According to PBEsol, CrWPt₂ (C2/m, monoclinic) has a magnetic moment of 0.4 μB/atom.